Computed values

Within PBE, Nb3 W1 (P4/mmm) (at the lattice parameters of WMo₃) is found to have a bulk modulus B_0 of 289 GPa. Within PBEsol, O6 Pb1 Sr2 Zr1 (Fm3̄m) is found to have a bulk modulus B_0 of 146 GPa. Within PBEsol, As1 In3 P1 Sb1 (P3m1) is found to have a bulk modulus B_0 of 53 GPa. Br1 Cl2 Tl3 (P6̄m2) was studied in MACE-MPA-0 (machine-learned potential), where its bulk modulus B_0 equals 19 GPa. indium nitride (P6₃/mmc) was studied in PET-OMAD-S (machine-learned potential), where its bulk modulus B_0 equals 162 GPa. Experimentally, InN (wurtzite, P63mc) has a bulk modulus of 144 GPa (X-ray diffraction). HgMnSSe (P3m1) was studied in MACE-MPA-0 (machine-learned potential) (remark: not the ground state), where its bulk modulus B_0 equals 44 GPa. Within PET-OMat-S (machine-learned potential), CaMg2 (P63/mmc) is found to have a bulk modulus B_0 of 29 GPa. When CaMg2 (P63/mmc) is measured, the bulk modulus is 28.9 GPa. Within MACE-MPA-0 (machine-learned potential), Ni2 Pt1 Si4 Zr1 (Pm) is found to have a bulk modulus B_0 of 141 GPa.